| Formula | Symmetry | Case | Method | Remark | Formation enthalpy [eV atom⁻¹] | expt. |
|---|---|---|---|---|---|---|
| Ti2PbSrO6 | Pmm2, #25 | - | MACE-MPA-0 (machine-learned potential) | - | -2.89 | - |
| VSSe | P6_3mc, #186 | - | PBE | doubtful: it includes the strain energy of another functional's geometry | -0.75 | - |
| ferroelectric NbLiO3 | - | R3c starting geometry | PBEsol | - | -2.68 | formation enthalpy = -1338 kJ/mol |
| NbTiSr2O6 | I4/m, #87 | - | PW91 | doubtful: it includes the strain energy of another functional's geometry | -3.17 | - |
| BN | Fm-3m | - | rev-vdW-DF2 | - | 0.37 | BN (hexagonal, P63/mmc): formation enthalpy = -252.5 kJ/mol, or -1.308 eV/atom (298 K) |
| Au3Pd3Sb2 | R-3m, #166 | - | PBE | - | -0.19 | - |
| Ga3In3As4Sb2 | Cm, #8 | - | PET-MAD-S 1.6+D3(BJ) (machine-learned potential) | - | -0.31 | - |
| ScB3N4 | Imm2 | - | LDA | doubtful: it includes the strain energy of another functional's geometry | -1.48 | - |
| WV3O8 | C2/m | - | MS2 | doubtful: it includes the strain energy of another functional's geometry | -2.48 | - |
| SnWS4 | Cm | - | optB86b-vdW | doubtful: it includes the strain energy of another functional's geometry | -0.46 | - |
| Nb2TaP3 | C2/m, #12 | - | PET-OMat-S (machine-learned potential) | - | -0.58 | - |
| Co2PdB | Pnma, #62 | - | WC | doubtful: it includes the strain energy of another functional's geometry | -0.13 | - |
| VNbSi2 | Cmmm, #65 | - | PBEsol | doubtful: it includes the strain energy of another functional's geometry | -0.35 | - |
| ZrPbSe2Te | - | two-dimensional (2D) nanosheet | LDA | doubtful: it includes the strain energy of another functional's geometry | -0.71 | - |
| Y2Al5N7 | R-3m | - | LDA | - | -1.58 | - |
| CoRuSi4 | R-3m, #166 | - | PET-OMat-S (machine-learned potential) | - | -0.35 | - |